Calculated properties

With r²SCAN, we obtain for ZnPt3 [C2/m] a unscreened plasma energy of free electrons of 5.91 eV, a least unscreened plasma energy over polarisations of 4.78 eV, a plasmonic quality −ε1/ε2 at 633 nm of 0.56, a sunlight absorbed by an opaque piece of 30 %, a daylight through a 10 nm film of 23 % and a width of hyperbolic range of 0.00 eV.

With r²SCAN+rVV10, we obtain for Cr2N9H24I3 [P6_3/mmc] a distance to the next valence band of its spin of 0.00 eV.

Calculations on lead tetraborate (PbB4O7) [Pmn2_1] with r²SCAN yield a mean Bader charge (Pb) of 1.53 e, a mean Bader charge (B) of 2.44 e and a mean Bader charge (O) of -1.61 e.

Calculations on CuNi2Ti3 [Cmmm] with r²SCAN yield a density of 6.54 g/cm³.

Calculations on Ta3NbMo4 [P4/mmm] with r²SCAN yield a volume of 17 Å³ per atom.

With r²SCAN+U, we obtain for RuMnSr4O8 [P4/mmm] a nearest neighbours (Mn–O) of 1.93 Å, a nearest neighbours (Ru–O) of 1.93 Å and a nearest neighbours (Sr–O) of 2.42 Å.

Calculations on In5CoNd [P4/mmm] with r²SCAN yield a shear modulus of 41.3 GPa, a Young's modulus of 103 GPa, a Poisson ratio of 0.25, a density of 8.13 g/cm³, a hydrostatic bulk modulus of 69.0 GPa and a universal anisotropy index of 0.09.

Calculations on C34H28S2 [P-1] with r²SCAN+rVV10 yield a theoretical band gap of 0.8 eV.

With r²SCAN, we obtain for Pt2Ca3Si4 [C2/m] a unscreened plasma energy of free electrons of 4.11 eV, a least unscreened plasma energy over polarisations of 1.44 eV, a lowest plasmon of 14.59 eV, a sunlight absorbed by an opaque piece of 51 %, a daylight through a 10 nm film of 37 % and a width of hyperbolic range of 0.79 eV.

Calculations on Cr2GaKO8 [C2/m] with r²SCAN yield a distance to the next valence band of 0.17 eV.

Calculations on K3Bi3SnS8 [R-3m] with r²SCAN+rVV10 yield a distance to the next valence band of 0.00 eV.

With r²SCAN+rVV10, we obtain for RaSbO2I [Cmcm] an electron mass (along c) of 0.57 m_e, an electron mass (along a) of 0.82 m_e and an electron mass (along b) of 0.90 m_e.